Simulation summary

Compound & Space group & System & Functional & Remark & Net spin on the atom (in its Voronoi cell) [electrons] \\
\hline
hafnia & #29 & Ti substitutional on Hf neighboring an Y substitutional on Hf (TiHf–YHf), charge 0, spin 1/2, about C1 symmetry, nucleus: Y with 7 O at 2.14 to 2.55 Å, part of the defect, 4.67 Å from the atom with the most spin & DD-PBE0 on HSE06 geometries & a lower, rearranged state exists; the electron may be partly the host's own & 0.003 \\